DFT results

We ran r2SCAN+U+rVV10 on Cl6CrCsFe (C2, no. 5) and found that its mean atomic volume is 29 Å³ per atom.
We ran r2SCAN+rVV10 on Br2Cl2Cs2Sn (I4/mmm, no. 139) and found that its mean Bader effective charge Q_B of Cs is 0.87 e, its mean Bader effective charge Q_B of Sn is 1.27 e, its mean Bader effective charge Q_B of Br is -0.76 e and its mean Bader effective charge Q_B of Cl is -0.75 e.
We ran r²SCAN on FeHfNiZr (F-43m, no. 216) and found that its saturation magnetization is 0.25 T and its spin polarization ratio at the Fermi level is -16 %.
When PdVTe4 (Cm) is calculated with r2SCAN+rVV10, the mean atomic volume is 26 Å³ per atom.
We ran HSE on Cs6Fe3Br14 (P1) and found that its theoretical direct band gap is 1.77 eV.
When Au4HfIn (C2/m, no. 12) is calculated with r²SCAN, the density of states at the Fermi level with spin-orbit coupling is 0.18 per eV per atom.
We ran r²SCAN on Ag3Yb5 (I4/mcm, no. 140) and found that its average Bader volume of Yb is 22.3 Å³ and its average Bader volume of Ag is 35.4 Å³.
When Au4Mg3Zn (P4/mmm, no. 123) is calculated with r²SCAN, the modulus of elasticity in shear is 29.7 GPa, the Young's modulus is 81.0 GPa, the Poisson's ratio (μ) is 0.37, the mass density is 11.3 g cm⁻³, the modulus of hydrostatic compression is 100 GPa and the elastic anisotropy (universal index) is 3.9.